Computed values

| formula | case | theory | result |
|---|---|---|---|
| Si | carbon–antimony complex (C_{Si}–Sb_{Si}), trigonal C_3v center, charge q = 0 | PBEsol at r2SCAN's lattice | mean distance from C to 3 Si neighbours (for the defect's C, 64-site cell, one k-point) 1.971 Å |
| sinoite (Si2N2O) | carbon–vacancy complex (C_{N}–v_{O}), defect charge 0, C1 point symmetry | r²SCAN | mean distance from C to 3 Si neighbours (for the defect's C) 1.827 Å; net spin moment 1 μB |